* BaMgS2O8 (R-3): r2SCAN formation energy from the elements -2.29 eV per atom